Computed values

[HSE06 hybrid DFT] ferroelectric orthorhombic hafnium oxide, lanthanum-tantalum pair (La_Hf–Ta_Hf), charge -1, spin 1/2, about C1 symmetry, nucleus: Hf with 7 O at 2.04 to 2.23 Å, 3.5 Å from the atom with the most spin (remark: hardly checked against measurements for such a metal; the electron may be partly the host's own; the isotropic part lacks core polarization): Hf-177 isotropic HFCC = 15.0 MHz, ¹⁷⁷Hf anisotropic hyperfine parameter b (A∥ = a + 2b) = -0.44 MHz